Calculated properties

DFT-LDA gives the V_Co^× defect in Co3Ru3W2 in P-6m2 (24-atom cell) a density of states N(E) averaged over approximately E_F ± 0.4 eV of 1.028 states/eV per atom.
rSCAN predicts that D019 YMg3 in P63/mmc has a density of states N(E) averaged over approximately E_F ± 0.4 eV of 0.711 states/eV per atom.
HSE06 hybrid DFT gives the Pt_i^× defect in Pt3Sn2S3Se7 in P3m1 (45-atom cell) (remark: doubtful: the cells may differ in a second way, such as a distortion that only some of them made, so their differences needn't come from the stated change) a density of states N(E) averaged over approximately E_F ± 0.4 eV of 0.112 states/eV per atom.
HSE06 hybrid DFT gives NiCeSi4 in Cmcm (remark: doubtful: the average over energy may be far from the value at the Fermi level itself, and can even change the other way) a density of states N(E) averaged over approximately E_F ± 0.4 eV of 0.360 states/eV per atom.
r2SCAN+rVV10 gives Cr2FePt9 in P4/mmm a density of states N(E) averaged over approximately E_F ± 0.4 eV of 0.910 states/eV per atom, a spin polarization around the Fermi energy of 38.08 % and a maximum spin magnetic moment on a single atom of 3.614 μ_B.
GGA-PBEsol predicts that the V_Au^× defect (site 3 of 3) in Au3Pd in Pmm2 (32-atom cell) has a density of states N(E) averaged over approximately E_F ± 0.4 eV of 0.406 states/eV per atom.
GGA-PBEsol gives Cu substituting for Ru in MgRu2B2 in P4/mbm (1 in 12) a density of states N(E) averaged over approximately E_F ± 0.4 eV of 0.337 states/eV per atom.
vdW-DF2 gives ordered Mn2Co3Si0.5Ge0.5 in Amm2 a density of states N(E) averaged over approximately E_F ± 0.4 eV of 0.581 states/eV per atom, a spin polarization around the Fermi energy of 68.25 % and a maximum spin magnetic moment on a single atom of 3.055 μ_B.
HSE06 hybrid DFT gives the Hf_Ti defect (site 2 of 2) in Ti3C2N in C2/m (1 in 15) a density of states N(E) averaged over approximately E_F ± 0.4 eV of 0.199 states/eV per atom.
r2SCAN meta-GGA predicts that the Ti_Hf defect in ZnNiRuHf in Pmmm (25% Ti) has a density of states N(E) averaged over approximately E_F ± 0.4 eV of 0.265 states/eV per atom.
GGA-PBEsol gives the V_Ge^× defect (10-fold site) in ordered Ta5Ge2.5Si0.5 in F222 (32-atom cell) a density of states N(E) averaged over approximately E_F ± 0.4 eV of 0.372 states/eV per atom.
HSE06 hybrid DFT predicts that Co6CaAs4 in P-6m2 has a density of states N(E) averaged over approximately E_F ± 0.4 eV of 0.415 states/eV per atom.